Simulation summary

Within PBEsol, hexagonal Ru-Pt compound Ru9Pt in P-6m2 (at 4.5 GPa) is found to have a D(E) averaged from about 0.2 eV below to about 0.2 eV above EF of 0.836 states/eV per atom.